DFT results

Calculations on a free-standing α-PbO2-type (Pbcn) GeO2(100) slab with 6 cation layers (HF adsorbed on both surfaces at 1 per 25 Å² each, indexed to lattice parameters 4.3, 5.3 and 4.8 Å) with r2SCAN+rVV10 (remark: not checked against measurements) yield a mean cation–fluorine bond length for 1-fold coordinated surface fluorine of 1.76 Å, a ⟨q_Bader⟩ for surface F coordinated by 1 cation of -0.73 e, a mean surface M–(μ_2-O) bond distance of 1.78 Å, an average Bader charge of 2-fold coordinated surface O of -1.18 e, a mean surface M–(μ_3-O) bond distance of 1.89 Å and an average Bader charge of 3-fold coordinated surface O of -1.29 e.